Calculated properties

r2SCAN run on LiB4 [P2/m, no. 10] finished: shear modulus = 90 GPa, Young's modulus = 221 GPa
r2SCAN run on CsZr27Bi18N18 [P3m1] finished: bulk modulus = 30 GPa
HSE06+D3 run on Ga11N11HF [Pmn2_1, no. 31] finished: calculated band gap = 3.48 eV
r2SCAN run on Y3Zr2Sn2Ge(001) [Cmcm, no. 63] finished: work function = 3.11 eV
HSE06 run on Ca3MgHfSi3O12 [Ia-3, no. 206] finished: calculated least direct gap = 5.95 eV
r2SCAN run on orthorhombic MgGeN2(210) finished: surface energy = 2.01 J/m²
r2SCAN run on NaBa2Sr2SiS4 [P-42m, no. 111], neutral missing S atom, S-rich growth conditions finished: formation energy = 4.80 eV
DD-RSH-CAM with spin-orbit coupling run on InAlN2 [Pna2_1, no. 33] finished: calculated excess of the least direct gap over the band gap by DD-RSH-CAM = 0.00 eV